Crystal; Symmetry; Functional; Computed band gap [eV]
NbTa2TiO8; #21; r2SCAN; 0.00